Crystal; System; Theory; Remark; Result
clean (110) surface of copper; "HfCl4 adsorbed on a full inhibitor layer of aniline (bound by aniline → C6H6N* + ½ H2; 3.7 per nm²), supercell area of 1.08 nm²"; transition-state theory on optB88-vdW//r2SCAN+rVV10; "not checked against measurements; with estimated vibrations"; "Arrhenius E_a for molecular desorption at 250 °C 0.61 eV; common logarithm of k_des in s⁻¹ for the molecularly adsorbed species leaving intact at 150 °C 10.1; common logarithm of k_des in s⁻¹ for the molecularly adsorbed species leaving intact at 250 °C 11.5; common logarithm of k_des in s⁻¹ for the molecularly adsorbed species leaving intact at 350 °C 12.4"
Si₀.₅Ge₀.₅(100):OH,H with OH on Si and H on Ge in each dimer, alternating sides along the row; "HfCl4 adsorbed on a full inhibitor layer of (dimethylamino)trimethylsilane (bound by SiMe3(NMe2) + H* → SiC3H9* + C2H7N; 3.3 per nm²), less one molecule per cell,, supercell area of 1.22 nm²"; HSE06-D3(BJ)//r2SCAN+rVV10; "not checked against measurements; one random arrangement of the alloy"; energy change on adsorption of the intact molecule (negative if bound) -1.27 eV
a-HfO₂ slab with 6.7 surface OH per nm²; "reaction O-H* + GaCl3 → O-GaCl2* + HCl at a full inhibitor layer of aniline (bound by aniline + OH* → C6H6N* + H2O; 4.2 per nm²), less one molecule per cell,, supercell area of 1.19 nm²"; rev-vdW-DF2//r2SCAN+rVV10; "not checked against measurements; one patch of a glass that a learned potential made"; "E_TS relative to the separated reactants -0.28 eV; activation barrier from the adsorbed state 0.72 eV; ΔE_TS, inhibited minus uninhibited surface, each at its best site 0.63 eV; reaction energy to the adsorbed products, relative to the separated reactants -0.74 eV; ΔE_r for non-interacting reactants going to non-interacting products -0.42 eV"
clean (110) surface of tungsten; "reaction ZrCp(NMe2)3 → Zr(C5H5)(NMe2)2* + NMe2* (ZrCp(NMe2)3 = (cyclopentadienyl)tris(dimethylamido)zirconium) at a full inhibitor layer of (dimethylamino)trimethylsilane (bound by SiMe3(NMe2) → SiC5H14N* + ½ H2; 2.0 per nm²), supercell area 1.48 nm², p_gas = 10 Pa"; transition-state theory on rev-vdW-DF2//r2SCAN+rVV10; "not checked against measurements; a product has no bond to the surface, and might desorb; an unconfirmed saddle; the inhibitors move aside, over an unknown barrier; the product can fall back, so it assumes a further step that takes 1 s; with estimated vibrations"; "log10 of the net turnover frequency in s⁻¹ at 150 °C, neglecting competing reactions -32.8; log10 of the net turnover frequency in s⁻¹ at 250 °C, neglecting competing reactions -27.8; log10 of the net turnover frequency in s⁻¹ at 350 °C, neglecting competing reactions -25.3"
native oxide of molybdenum, modeled as amorphous MoO₃ with 4.1 OH per nm²; "H2 adsorbed on a full inhibitor layer of acetic acid (bound by AcOH + OH* → C2H3O2* + H2O; 4.1 per nm²), supercell area 1.46 nm², p_gas = 10 Pa"; transition-state theory on rev-vdW-DF2//r2SCAN+rVV10; "r2SCAN+rVV10 missed its lab check on layers' densities and losses; one patch of a glass that a learned potential made; the reference surface relaxed to a lower form"; base-10 logarithm of the equilibrium fractional coverage of the intact adsorbate at 250 °C, without reactions -7.7
amorphous SiO2 with 4.1 OH per nm²; reaction O-H* + SiHCl3 → O-SiHCl2* + HCl, 1.45 nm² cell, gas at 10 Pa; transition-state theory on ωB97M-V//r2SCAN+rVV10; "r2SCAN+rVV10 missed its lab check on sticking probabilities; a lower path may exist; one patch of a glass that a learned potential made; the reference surface relaxed to a lower form; the slab has a lower form"; log10(k_rev/s⁻¹) at 250 °C 1.9
bare Mo(110); "reaction C11H19O2* + H2 → Hthd + H* at a full inhibitor layer of 2,2,6,6-tetramethyl-3,5-heptanedione (enol) (bound by Hthd → C11H19O2* + ½ H2; 1.3 per nm²), 1.54 nm² cell"; r2SCAN+rVV10; -; "H–O separation at the saddle point for the bond that forms 1.23 Å; H-H separation in the transition state, bond broken in the reaction 2.99 Å; C-Mo interatomic distance at the TS geometry (min. of 4 bonds broken in the reaction) 2.18 Å; longest carbon–molybdenum distance in the transition state among the 4 such bonds broken in the reaction 2.50 Å; O-Mo interatomic distance at the TS geometry (min. of 5 bonds broken in the reaction) 2.10 Å; longest oxygen–molybdenum distance in the transition state among the 5 such bonds broken in the reaction 2.83 Å"
clean (111) surface of platinum; "tricarbonyl(trimethylenemethane)ruthenium adsorbed on a full inhibitor layer of pyridine (bound by pyridine → C5H4N* + ½ H2; 4.2 per nm²), less one molecule per cell,, supercell area of 1.67 nm²"; transition-state theory on optB88-vdW//r2SCAN+rVV10; "not checked against measurements; it binds more strongly between the inhibitors; with estimated vibrations"; "Arrhenius E_a for molecular desorption at 250 °C 0.61 eV; common logarithm of k_des in s⁻¹ for the molecularly adsorbed species leaving intact at 150 °C 10.3; common logarithm of k_des in s⁻¹ for the molecularly adsorbed species leaving intact at 250 °C 11.7; common logarithm of k_des in s⁻¹ for the molecularly adsorbed species leaving intact at 350 °C 12.6"
H-passivated Ge(100)-2×1 with each dimer atom bonded to one H; reaction Ge-H* + MoF6 → Ge-F* + MoHF5, supercell area 1.28 nm², p_gas = 10 Pa; transition-state theory on rev-vdW-DF2//r2SCAN+rVV10; "this method missed its lab check on sticking probabilities; a higher saddle may lie on the way; an electron probably moves on adsorption; the path was followed in a higher electronic state"; "Arrhenius E_a of the reaction from the adsorbed state at 250 °C 1.04 eV; base-10 logarithm of the unimolecular rate constant from the adsorbed state in s⁻¹ at 250 °C 1.0"
bare TiN(100); "reaction Ru(cymene)(chd) → Ru(cymene)* + chd* (Ru(cymene)(chd) = (1,3-cyclohexadiene)(p-cymene)ruthenium) at a full inhibitor layer of aniline (bound by aniline → C6H6N* + ½ H2; 4.5 per nm²), less one molecule per cell,, 1.78 nm² cell"; optB88-vdW//r2SCAN+rVV10; "not checked against measurements; a structure isn't fully relaxed; from a constrained structure, not a true saddle; its electronic state is in doubt; the inhibitors move aside, over an unknown barrier"; activation barrier from the adsorbed state 5.66 eV
Si(110), with one H on each top Si atom; reaction Si-H* + Hf(NEtMe)4 → Si-Hf(NEtMe)3* + HNEtMe (Hf(NEtMe)4 = tetrakis(ethylmethylamido)hafnium), 1.25 nm² cell, gas at 10 Pa; transition-state theory on HSE06-D3(BJ)//r2SCAN+rVV10; "r2SCAN+rVV10 missed its lab check on sticking probabilities; a higher saddle may lie on the way; crowded by its periodic images"; "log10 of the net turnover frequency in s⁻¹ at 150 °C, neglecting competing reactions -1.4; log10 of the net turnover frequency in s⁻¹ at 250 °C, neglecting competing reactions -1.7; log10 of the net turnover frequency in s⁻¹ at 350 °C, neglecting competing reactions -1.8; log10 of the net turnover frequency in s⁻¹ at 450 °C, neglecting competing reactions -1.9"
clean (0001) surface of ruthenium; "reaction [C2H3O2]* + CoCp(CO)2 → [C2H3O2]Co(C5H5)(CO)* + CO (CoCp(CO)2 = dicarbonyl(cyclopentadienyl)cobalt) at a full inhibitor layer of acetic acid (bound by AcOH → C2H3O2* + ½ H2; 7.6 per nm²), supercell area of 1.57 nm²"; optB88-vdW//r2SCAN+rVV10; "not checked against measurements; its electronic state is in doubt"; "E_TS relative to the separated reactants 1.71 eV; activation barrier from the adsorbed state 2.28 eV"
bare TiC(100) surface versus an amorphous SiO₂ surface with 4.1 OH per nm²; initial uptake of Mo(CO)6 with no inhibitor, precursor supplied at 10 Pa; transition-state theory on r2SCAN+rVV10 (no better than guessing on published processes); "this method missed its lab check on sticking probabilities; first steps on ideal surfaces, not a film's selectivity; one patch of a glass that a learned potential made; the limits are for a further step that takes 1 s or no time; the slab has a lower form; this approach missed its lab check on selectivity; uptake on TiC(100) may be too low"; "log₁₀ of uptake rate on TiC(100) over SiO₂ (lower limit, 250 °C) 4.1; log₁₀ of uptake rate on TiC(100) over SiO₂ (lower limit, 350 °C) 0.8; upper bound of the log10 uptake-rate ratio of TiC(100) to SiO₂ at 250 °C 8.8; upper bound of the log10 uptake-rate ratio of TiC(100) to SiO₂ at 350 °C 7.8"
a-Si₃N₄ with an areal density of 4.3 per nm² for NH₂ and 4.3 per nm² for NH; "reaction [C9H21NO3Si]H* + Ru(EtCp)2 → [C9H21NO3Si]Ru(EtCp)* + EtCpH (Ru(EtCp)2 = bis(ethylcyclopentadienyl)ruthenium) at a full inhibitor layer of (3-aminopropyl)triethoxysilane (bound by APTES → SiC9H22NO3* + H*; 1.7 per nm²), less one molecule per cell,, supercell area of 1.16 nm²"; r2SCAN+rVV10; "one patch of a glass that a learned potential made; the slab has a lower form"; "transition-state Bader charge of the reacting N atom -1.51 e; transition-state Bader charge of the reacting H atom 0.28 e; transition-state Bader charge of the reacting Ru atom 0.79 e; transition-state Bader charge of the reacting C atom -0.13 e"
disordered RuO2 layer on Ru(0001), with 3.8 OH per nm² (a model of ruthenium's native oxide); "reaction C3H9OSi* + H2 → C3H10OSi + H* at a full inhibitor layer of (dimethylamino)trimethylsilane (bound by SiMe3(NMe2) + H* → SiC3H9* + C2H7N; 2.5 per nm²), 1.57 nm² cell"; r2SCAN+rVV10; "an unconfirmed saddle; one patch of a glass that a learned potential made; the saddle covers only part of the step; the top comes before the co-reactant splits"; "H–O separation at the saddle point for the bond that forms 3.13 Å; H-H separation in the transition state, bond broken in the reaction 0.75 Å; O-Ru interatomic distance at the TS geometry (shorter of two bonds broken in the reaction) 2.02 Å; longer of the two scissile O–Ru bond lengths in the TS geometry 2.65 Å; lower bound on the magnitude of the imaginary vibrational frequency at the transition state 33 cm^-1"
amorphous Al2O3 with 7.2 OH per nm²; "HfCl4 adsorbed on a full inhibitor layer of bis(dimethylamino)dimethylsilane (bound by SiMe2(NMe2)2 + H* → SiC4H12N* + C2H7N; 1.8 per nm²), 1.11 nm² cell"; transition-state theory on HSE06-D3(BJ)//r2SCAN+rVV10; "not checked against measurements; one patch of a glass that a learned potential made; the slab has a lower form; with estimated vibrations"; "common logarithm of k_des in s⁻¹ for the molecularly adsorbed species leaving intact at 150 °C -1.2; common logarithm of k_des in s⁻¹ for the molecularly adsorbed species leaving intact at 250 °C 2.3; common logarithm of k_des in s⁻¹ for the molecularly adsorbed species leaving intact at 350 °C 4.7"
4H-SiC(0001), with one OH on each top Si atom; reaction O-H* + HfCp(NMe2)3 → O-Hf(NMe2)3* + CpH (HfCp(NMe2)3 = (cyclopentadienyl)tris(dimethylamido)hafnium), 0.98 nm² cell, gas at 10 Pa; transition-state theory on HSE06-D3(BJ)//r2SCAN+rVV10; "r2SCAN+rVV10 missed its lab check on sticking probabilities; on the hexagonally stacked one of this polytype's two terraces; other bonds change too; the saddle may be that of another motion; with estimated vibrations"; "log10 of the net turnover frequency in s⁻¹ at 150 °C, neglecting competing reactions -20.1; log10 of the net turnover frequency in s⁻¹ at 250 °C, neglecting competing reactions -17.0; log10 of the net turnover frequency in s⁻¹ at 350 °C, neglecting competing reactions -14.9; log10 of the net turnover frequency in s⁻¹ at 450 °C, neglecting competing reactions -13.3"